Sn substituting for In in InAl3C3 (P-6m2) (1 in 4) was studied in DFT (PBE), where its DOS within ~0.4 eV of EF equals 0.268 states/eV per atom.